Calculated properties

Within LAK ΔSCF on r²SCAN geometries, an O atom (of a hydroxyl; neighbours Ga at 2.09 Å (which has 5 O), In at 2.32 Å (5 O), In at 2.49 Å (6 O); H at 0.982 Å; 0.98 Å from the defect) at interstitial H (charge -1; as a hydroxyl; nearest metals Ga at 2.6 Å, Ga at 2.7 Å, Zn at 2.8 Å, In at 2.9 Å and In at 3.0 Å) in amorphous InGaZnO4 with a low mass density of 5.53 g cm⁻³ (remark: a learned potential made the glass; metals trap two of the electrons, and in HSE06 such forms are almost never as stable as charge +1; includes a lasting rearrangement of the glass; without the cell's charged background, about 0.2 eV higher per unit of positive charge) is found to have an O 1s core-level shift (CLS) from the mean O binding energy in the pristine film of 0.11 eV.

Within transition-state theory on optB88-vdW//r²SCAN+rVV10, the reaction Ru(chd)(CO)2* + H2 → Ru(chd)(CO)(H2)* + CO on methylated amorphous SiO2 (a model of SiOCH), with 2.8 Si-CH3 and 1.4 OH per nm², carrying the product of Ru(chd)(CO)3 → Ru(chd)(CO)2* + CO (in-plane cell area 1.45 nm², pressure of the gas 10 Pa) (remark: not checked against measurements; an approximate top, which may be no true saddle; an unconfirmed saddle; one patch of a glass that a learned potential made; the slab may have a lower form; with estimated vibrations) is found to have a log10 of net reaction events per site per second at 150 °C, disregarding competing reactions of -14.6, a log10 of net reaction events per site per second at 250 °C, disregarding competing reactions of -11.3, a log10 of net reaction events per site per second at 350 °C, disregarding competing reactions of -9.1 and a log10 of net reaction events per site per second at 450 °C, disregarding competing reactions of -7.5.